| crystal | system | functional | remark | mean energy of the Sb p level in the conduction band (above the valence band edge) [eV] | bottom of the Sb p level in the conduction band (above the valence band edge) [eV] | top of the Sb p level in the conduction band (above the valence band edge) [eV] | filling of the Sb p level in the conduction band [%] | share on Sb of the Sb p level in the conduction band [%] |
|---|---|---|---|---|---|---|---|---|
| Sb-substituted InGaZnO4 (R3m, 11.1% of the Ga sublattice, 1.4×10²¹ cm⁻³) | crystal with separate Ga and Zn layers, neutral dopants in a periodic supercell, undoped r2SCAN lattice parameters, C_s site symmetry, without SOC | r2SCAN meta-GGA | not checked against measurements; another form is close in energy, and other methods may prefer it | 4.54 | 4.34 | 5.14 | 0.0 | 34 |